Calculated properties

compound; symmetry; system; functional; remark; result; expt.
nickel monoaluminide (NiAl); Pm-3m; under (110)[1-10] shear, all other stress components relaxed; r2SCAN; -; "strain normal to the plane (at 1.4% shear strain) 0.0 %; strain normal to the plane (at 3.5% shear strain) 0.1 %; strain normal to the plane (at 7% shear strain) 0.4 %; strain normal to the plane (at 10.5% shear strain) 0.8 %; strain normal to the plane (at 14% shear strain) 1.2 %; strain normal to the plane (at 17.5% shear strain) 1.6 %"; -
α-cristobalite SiO2(101) surface with 4.9 single silanol groups per nm²; -; "band of the bend of OH bonded to Si (the lower in wavenumber of 2 such; one mode per cell) at the reacting site after the step O-HfCl3* + tBuOH → O-HfCl2(OtBu)* + HCl (earlier: HfCl4 binds at O-H and loses Cl as HCl), slab model with a cell area of 1.6 nm²"; r2SCAN+rVV10; the product may have lower forms; share of the named motion in the band 71 %; -
hydroxylated α-Al2O3(0001) slab bearing 15.3 bridging OH per square nanometer of surface; -; band of the symmetric Mo-F stretch of F bonded to Mo (one mode per cell) at the reacting site before the step O-H* + (O)2MoF4* → (O)3MoF3* + HF (earlier: MoF6 binds at O-H and loses F as HF, then the grafted group loses F as HF to another O-H), slab model with a cell area of 1.4 nm²; rev-vdW-DF2; -; mean length of the stretching bonds 1.904 Å; -
hydroxylated monoclinic HfO2(001), with 7.6 bridging OH per nm²; -; "N atom (in C12H29N3Ta; bonded to 2 C and Ta) of the adsorbed product of the step O-H* + Ta(NtBu)(NEt2)3 → O-Ta(NtBu)(NEt2)2* + HNEt2, coverage 0.95 per nm²"; r2SCAN ΔSCF on r2SCAN+rVV10 geometries; "its lab check passed, but had no case like this; the product may have lower forms"; core-level N 1s binding energy (from the vacuum level of the adsorbate-free surface, calibrated to one measured line) 402.55 eV; -
zincblende indium monophosphide; F-43m; point defect Mn_In, spin magnetic moments of 4 and 5 μB in charge states 0 and -1, respectively; HISS; this method missed its lab check; "transition level above valence band (0/-1) 0.14 eV; transition level below conduction band (0/-1) 1.59 eV"; InP (F-43m): defect level above the valence band 0.25 eV (for Mn, acceptor, DLTS)
AlN(0001), with three F for every four top Al atoms; -; ligand transfer F* + Hacac → acac* + HF, which hands acac to a top Al atom (originally bonded to 3 N and 3 F), 1.33 nm² cell; r2SCAN+rVV10; "not checked against measurements; other bonds change too; the polar slab has an unscreened field; the product has a lower form"; "reaction energy (from the separated reactants to the separated products) -1.88 eV; desorption energy of the gaseous product 1.85 eV"; -
In-Ga-O in the amorphous phase (In:Ga at. ratio 2:1); -; "O atom (bonded to 3 In; 3.31 Å from the defect) at an O vacancy holding one H (charge -1; as H on metal; the missing O was bonded to 2 In and 1 Ga; nearest metals In at 1.6 Å, Ga at 1.8 Å, In at 2.2 Å, In at 3.5 Å and In at 3.5 Å)"; r2SCAN; "such values missed their lab check; a learned potential made the glass; it may ionize in a larger cell; metals trap two of the electrons, and in HSE06 such forms are almost never as stable as charge +1"; "quadrupole coupling C_Q of ¹⁷O 3.18 MHz; field-gradient asymmetry η 0.54"; -
β-trisilicon tetranitride; -; point defect Ir_i, spin-1/2 center with charge +2 and approximate inversion symmetry (Ci); DD-PBE0 on HSE06 geometries; -; "net spin on all the Ir atoms 0.74 electrons; net spin on all the N atoms 0.26 electrons; net spin on all the Si atoms 0.00 electrons"; -
amorphous 5:1:3 indium-gallium-zinc oxide; -; "O atom (bonded to 1 In, 1 Ga and 1 Zn; 2.66 Å from the defect) at an O vacancy (charge 0; the missing O was bonded to 2 In, 1 Ga and 1 Zn; nearest metals In at 1.7 Å, In at 1.9 Å, Zn at 2.6 Å, Ga at 3.2 Å and Ga at 3.3 Å)"; r2SCAN; "such values missed their lab check; a learned potential made the glass"; "quadrupole coupling C_Q of ¹⁷O 5.24 MHz; field-gradient asymmetry η 0.46"; -
adsorbate-free Cu (100) facet; -; "N atom (in C6H18N3Ti; bonded to 2 C and Ti; one of 2 alike) of the adsorbed product of the step Ti(NMe2)4 → Ti(NMe2)3* + NMe2*, coverage = 0.99/nm2"; r2SCAN+rVV10; the product may have lower forms; "bond length N-C 1.45 Å; bond length N-Ti 1.91 Å; height above the adsorbate-free surface's top heavy atom 3.4 Å"; -
an extra Bi atom in amorphous Ru80P20; -; relaxed from the largest voids, mean over sites; r2SCAN; "not checked against measurements; a learned potential made the glass; other atoms move most in some hops"; solution energy at the easiest hop's saddle (against bulk Bi) 4.44 eV; -
a-Ga2O3; -; "Ga atom (bonded to 5 O; 3.26 Å from the defect) at interstitial H (charge -1; as a hydroxyl; nearest metals Ga at 2.4 Å, Ga at 2.5 Å, Ga at 2.7 Å, Ga at 3.3 Å and Ga at 3.3 Å)"; HSE06 on r2SCAN geometries; "such values missed their lab check; a learned potential made the glass; metals trap two of the electrons; includes a lasting rearrangement of the glass"; quadrupole coupling C_Q of ⁷¹Ga 11.5 MHz; -
rocksalt-structured SrO/BaO superlattice with (111) interfaces; -; R-3m phase, 2/2 cation-layer periodicity, no external stress; r2SCAN+rVV10; not checked against measurements; "effective coordination number of Ba 6; largest displacement of Ba from its ideal site 0.10 Å; largest displacement of O from its ideal site 0.20 Å"; -
the gas-phase dissociative ionization e⁻ + Mn(CF3)(CO)4 → Mn(CF3)(CO)3⁺ (rearranged) + CO + 2 e⁻; -; -; ωB97M-V//ωB97X-D3(BJ); "not checked against measurements; far from the other functionals; a ground state's spin is unsure"; thermochemical threshold energy at 0 K 8.35 eV; -
SiBr4* on Si-terminated Mo3Si(110) precovered with 11.8 Si*/nm²; -; periodic surface cell of 1.35 square nanometres; rev-vdW-DF2; -; longest Br-Si bond length within the adsorbate 2.22 Å; -
cubic gallium monoarsenide; -; Sn_Ga-O_As associate, charge +1, spin 1/2, about C3v symmetry, nucleus: Ga with 4 As at 2.45 to 2.46 Å, 8.11 Å from the atom with the most spin, mean of 3 alike; DD-PBE0 on HSE06 geometries; this charge is never the stable one; net spin on the atom (in its Voronoi cell) 0.006 electrons; -
HfZrO4; Pc; Co on Hf's site, polar orthorhombic phase, Hf and Zr in alternate (001) planes, charge 0, spin 5/2, about C1 symmetry, nucleus: Co with 6 O at 1.96 to 2.09 Å, part of the defect and with the most spin; HSE06; "transition-metal guests' couplings missed their lab check; a lower, rearranged state exists; the orbital term is left out, and may be large"; "principal ⁵⁹Co hyperfine value (smallest in size) -74.3 MHz; principal ⁵⁹Co hyperfine value (middle in size) -179 MHz; principal ⁵⁹Co hyperfine value (largest in size) -183 MHz; core-polarization part of the isotropic ⁵⁹Co hyperfine coupling -167 MHz"; -
In-Zn-O in the amorphous phase (In:Zn at. ratio 1:1); -; "O atom (bonded to 3 In and 1 Zn; 3.84 Å from the defect) at interstitial H (charge -1; as a hydroxyl; nearest metals Zn at 2.5 Å, Zn at 2.5 Å, In at 2.6 Å, In at 2.9 Å and In at 3.1 Å)"; HSE06 on r2SCAN geometries; "such values missed their lab check; a learned potential made the glass; it may ionize in a larger cell; metals trap two of the electrons, and in HSE06 such forms are almost never as stable as charge +1; includes a lasting rearrangement of the glass; the sign means little, as η is near 1"; quadrupole coupling C_Q of ¹⁷O 2.08 MHz; -
hydroxylated monoclinic ZrO2(-111), with 4.5 bridging OH per nm²; -; "N atom (in C4H11N2Zr; bonded to 2 C and Zr, and to Zr of the surface) of the adsorbed product of the step O-Zr(NMe2)3* → O-Zr(NMe2)(NMeCH2)* + HNMe2 (earlier: Zr(NMe2)4 binds at O-H and loses NMe2 as HNMe2), coverage 0.75 per nm²"; HSE06 ΔSCF on r2SCAN+rVV10 geometries; "its lab check passed, but had no case like this; the product may have lower forms"; core-level N 1s binding energy (from the vacuum level of the adsorbate-free surface, calibrated to one measured line) 402.69 eV; -
CO adsorbed on bare Ge(111), with adatoms and rest atoms (2×2); -; coverage 0.60 per nm², intact; r2SCAN+rVV10; at best metastable, as a reacted form is lower in r2SCAN+rVV10; "net Bader charge on the adsorbate -0.04 e; vacuum level shift on adsorption 0.00 eV"; -
Ga-Zn-O in the amorphous phase (Ga:Zn at. ratio 1:1); -; "O atom (bonded to 2 Ga and 2 Zn; 2.79 Å from the defect) at an O vacancy holding two H (charge 0; as two H on metals; the missing O was bonded to 2 Ga and 1 Zn; nearest metals Ga at 1.8 Å, Ga at 2.1 Å, Zn at 2.1 Å, Ga at 3.5 Å and Zn at 3.7 Å)"; r2SCAN; "such values missed their lab check; a learned potential made the glass"; "quadrupole coupling C_Q of ¹⁷O -4.39 MHz; field-gradient asymmetry η 0.22"; -
bixbyite In2O3; Ia-3; N on O's site next to Zn on In's site, charge -1, spin 1/2, on the In site with 6 O at a mean 2.19 Å, about C1 symmetry, nucleus: O with 4 In at 2.17 to 2.20 Å, 2.8 Å from the atom with the most spin; r2SCAN on HSE06 geometries; in a test radical the isotropic part was over 25% off the all-electron value; "isotropic ¹⁷O hyperfine coupling a -12.3 MHz; axial ¹⁷O hyperfine coupling b (A∥ = a + 2b) -5.83 MHz"; -
4H-SiC; P63mc; S on C's site next to interstitial N, on the hexagonal site of C, net spin 1 μB at charge 0 and 0 μB at charge -1, in a metastable form at charge -1; HSE06; "one charge is never the lowest (negative U); one charge would lose its carrier to a band"; "transition level above valence band (0/-1) 3.14 eV; transition level below conduction band (0/-1) 0.00 eV"; -
Ti(0001) bearing 0.8 terrace I per nm²; -; etch step *Ti + *I → TiI(g) (the Ti is an adatom, and takes I from the terrace), in-plane supercell area: 1.19 nm2; r2SCAN+rVV10; "not checked against measurements; r2SCAN+rVV10's magnetism here may be an artefact; the open-shell product is less sure"; "reaction energy (to the separated products) 4.67 eV; desorption energy of the gaseous product 4.78 eV"; -
osmium (Os); P6_3/mmc; vacancy-mediated migration of Ta, occupying the Os lattice site, associated with a missing Os atom; r2SCAN; -; "Bader charge of Ta (in the lowest state) 1.54 e; magnetic moment of Ta (in the lowest state) 0 μB; relaxation volume (in the lowest state) -0.8 Å³; shortest Ta-Os distance (in the lowest state) 2.67 Å"; -
clean (001)-oriented C54 TiSi2 surface; -; "C atom (in C3H8N; bonded to 3 H and C) of reacted Ti(NEtMe)4 (split into C9H24N3Ti (on Si and Ti) and C3H8N (on Ti)), coverage = 0.64/nm2"; r2SCAN ΔSCF on r2SCAN+rVV10 geometries; "its lab check passed, but had no case like this; the thin slab distorts; the surface is metastable, as it has a lower form; other products may be lower"; core-level C 1s binding energy (from the Fermi level, calibrated to one measured line) 284.90 eV; -
heavily doped AlAs (F-43m) with 1.56% substitution of As by Te ([Te] = 3.4×10²⁰ cm⁻³); -; neutral dopants in a periodic supercell, undoped r2SCAN lattice parameters, without SOC; r2SCAN; not checked against measurements; number of free electrons per dopant 1; -
amorphous InGaZnO4; -; "O atom (bonded to 1 Ga and 2 Zn; 2.55 Å from the defect) at an O vacancy holding one H (charge -1; as H on metal; the missing O was bonded to 2 In, 1 Ga and 1 Zn; nearest metals In at 1.8 Å, Zn at 1.9 Å, Ga at 2.3 Å, In at 2.6 Å and Zn at 3.0 Å)"; r2SCAN; "such values missed their lab check; a learned potential made the glass; it may ionize in a larger cell; metals trap two of the electrons, and in HSE06 such forms are almost never as stable as charge +1"; "quadrupole coupling C_Q of ¹⁷O 5.38 MHz; field-gradient asymmetry η 0.26"; -
reaction SiH3CH3* → SiH2CH3* + H* on Si-terminated tetragonal MoSi2(112) precovered with 3.6 (Cp) per nm²; -; periodic surface cell of 1.65 square nanometres; optB88-vdW//rev-vdW-DF2; "the same calculation in rev-vdW-DF2 missed its lab check on clean surfaces' barriers; the layer rearranges into a higher form than its reference, and a lower one may exist; the search may have missed a lower arrangement of the layer"; "activation barrier from the adsorbed reactant 1.15 eV; reverse activation barrier from the separately adsorbed products 0.98 eV; energy of the transition state relative to the gas-phase reactant 0.74 eV"; -
gallium monophosphide (GaP); F-43m; P PKA, single 15.7 eV recoil event in a 144-atom cell at 0 K, 4-fold Ga coordination, launched ~3° from [110] and 33° from the vector to a bonded neighbour, initial line of flight passing 0.2 Å from the P atom 3.9 Å ahead; r2SCAN molecular dynamics; -; "number of vacant Ga sites left 0.00; number of vacant P sites left 0.00; number of atoms left out of place (interstitial, shifted or on another element's site) 2; number of atoms that took a like atom's site 0.00; final distance of the struck atom from its site 2.2 Å"; -
SiO2 film on (11-20)-oriented 4H-SiC; -; "Si atom (bonded to 4 O at 1.61 to 1.62 Å; 3.6 Å from the defect's centre; 3.3 Å into the amorphous SiO2 from the other interface) at interstitial C (charge 0; 4.7 Å into the amorphous SiO2 from the interface) in a stack"; r2SCAN ΔSCF on HSE06 geometries; "atoms' shifts narrowly missed their lab check; one small model of the interface; the frozen core made Si's shifts 12% too large in test molecules"; core-level Si 2p binding-energy shift (relative to the same atom without the defect) 0.07 eV; -
In-Zn-O in the amorphous phase (In:Zn at. ratio 2:1); -; "O atom (neighbours Zn at 1.97 Å (which has 4 O), In at 2.20 Å (5 O), In at 2.27 Å (7 O), In at 2.37 Å (6 O); 2.76 Å from the defect) at an O vacancy (charge +2; the missing O was bonded to 3 In; nearest metals In at 2.1 Å, In at 2.6 Å, In at 3.4 Å, In at 3.5 Å and In at 3.5 Å), broadening width 1 eV, energies corrected to reproduce the experimental peak in ZnO"; LAK with a full core hole on r2SCAN geometries; "such values missed their lab check; a learned potential made the glass"; "onset of the O K-edge absorption (where the cross-section reaches 0.25 Mb) 531.30 eV; centroid of the O K-edge absorption (over 528 to 548 eV) 537.89 eV; peak energy of the O K-edge absorption (1st of 2 peaks) 533.3 eV; peak energy of the O K-edge absorption (2nd of 2 peaks) 537.2 eV"; -